Computed values

| Compound | System | Theory | Remark | Result |
|---|---|---|---|---|
| Ru(0001) (clean surface) | reaction Si(NCO)4 → Si(NCO)3* + NCO* at a full inhibitor layer of (dimethylamino)trimethylsilane (bound by SiMe3(NMe2) → SiC5H14N* + ½ H2; 1.9 per nm²), less one molecule per cell,, 1.57 nm² cell, gas at 10 Pa | transition-state theory on r2SCAN+rVV10 | not checked against measurements; an unconfirmed saddle; with estimated vibrations | Arrhenius activation energy of the reaction from the adsorbed state (250 °C) 1.56 eV; log10 of the prefactor of the reaction from the adsorbed state in s⁻¹ (250 °C) 13.1; log10 of the rate constant of the reaction from the adsorbed state in s⁻¹ (250 °C) -2.0; log10 of the reverse rate constant in s⁻¹ (250 °C) 7.2; log10 of the forward rate per site in s⁻¹, ignoring the reverse reaction (250 °C) -2.0 |
| W(110) (clean surface) | reaction Hf(NMe2)4 → C8H23HfN4* + H* (by C-H scission; Hf(NMe2)4 = tetrakis(dimethylamido)hafnium) at a full inhibitor layer of 1-hexene (bound by BuCHCH2 → C6H11* + ½ H2; 3.4 per nm²), less one molecule per cell,, 1.48 nm² cell, gas at 10 Pa | transition-state theory on r2SCAN+rVV10 | not checked against measurements; with estimated vibrations | Arrhenius activation energy of the reaction from the adsorbed state (250 °C) 0.72 eV; log10 of the prefactor of the reaction from the adsorbed state in s⁻¹ (250 °C) 8.5; log10 of the rate constant of the reaction from the adsorbed state in s⁻¹ (250 °C) 1.6; log10 of the reverse rate constant in s⁻¹ (250 °C) 6.0; log10 of the reaction probability per collision (250 °C) -9.5 |
| a-SiO2 (4.1 OH/nm²) | reaction O-H* + HfCl4 → O-HfCl3* + HCl at a full inhibitor layer of (dimethylamino)dimethyl(octyl)silane (bound by SiMe2(nOct)(NMe2) + H* → SiC10H23* + C2H7N; 2.8 per nm²), 1.45 nm² cell, gas at 10 Pa | transition-state theory on optB88-vdW//r2SCAN+rVV10 | not checked against measurements; one patch of a glass that a learned potential made; the slab has a lower form; with estimated vibrations | Arrhenius activation energy of the reaction from the adsorbed state (250 °C) 2.32 eV; log10 of the rate constant of the reaction from the adsorbed state in s⁻¹ (250 °C) -10.8; log10 of the reverse rate constant in s⁻¹ (250 °C) 12.0; log10 of the reaction probability per collision (250 °C) -20.4 |
| Cu(111) (clean surface) | reaction SiH3(NSi2H6) → SiH2(NSi2H6)* + H* at a full inhibitor layer of butanethiol (bound by BuSH → C4H9S* + ½ H2; 6.1 per nm²), less one molecule per cell,, 1.48 nm² cell, gas at 10 Pa | transition-state theory on r2SCAN+rVV10 | not checked against measurements; from a constrained structure, not a true saddle; the top may be a constrained point on the way into the layer; with estimated vibrations | Arrhenius activation energy of the reaction from the adsorbed state (250 °C) 0.23 eV; log10 of the prefactor of the reaction from the adsorbed state in s⁻¹ (250 °C) 10.0; log10 of the rate constant of the reaction from the adsorbed state in s⁻¹ (250 °C) 7.8; log10 of the reverse rate constant in s⁻¹ (250 °C) 12.7; log10 of the reaction probability per collision (250 °C) -5.0 |
| bare TiN(100) | reaction Ru(tmm)(CO)3 → Ru(tmm)(CO)2* + CO* (Ru(tmm)(CO)3 = tricarbonyl(trimethylenemethane)ruthenium) at a full inhibitor layer of 1,3-diisopropylimidazol-2-ylidene (bound by IiPr → C9H15N2* + ½ H2; 1.7 per nm²), 1.78 nm² cell, gas at 10 Pa | transition-state theory on rev-vdW-DF2//r2SCAN+rVV10 | not checked against measurements; from a constrained structure, not a true saddle; its electronic state is in doubt; with estimated vibrations | Arrhenius activation energy of the reaction from the adsorbed state (250 °C) 1.20 eV; log10 of the rate constant of the reaction from the adsorbed state in s⁻¹ (250 °C) 1.5; log10 of the reverse rate constant in s⁻¹ (250 °C) 7.8; log10 of the forward rate per site in s⁻¹, ignoring the reverse reaction (250 °C) -7.2 |
| a-HfO2 (6.7 OH/nm²) | reaction Hf(NMe2)4 → HfC8H24N4(H)* (in which the surface's O-H bond parts, with what it took from the surface in brackets; Hf(NMe2)4 = tetrakis(dimethylamido)hafnium) at a full inhibitor layer of benzoic acid (bound by PhCOOH + OH* → C7H5O2* + H2O; 5.0 per nm²), less one molecule per cell,, 1.19 nm² cell, gas at 10 Pa | transition-state theory on r2SCAN+rVV10 | not checked against measurements; from a constrained structure, not a true saddle; one patch of a glass that a learned potential made; with estimated vibrations | Arrhenius activation energy of the reaction from the adsorbed state (250 °C) 1.35 eV; log10 of the prefactor of the reaction from the adsorbed state in s⁻¹ (250 °C) 9.9; log10 of the rate constant of the reaction from the adsorbed state in s⁻¹ (250 °C) -3.1; log10 of the reverse rate constant in s⁻¹ (250 °C) 7.7; log10 of the forward rate per site in s⁻¹, ignoring the reverse reaction (250 °C) -11.9 |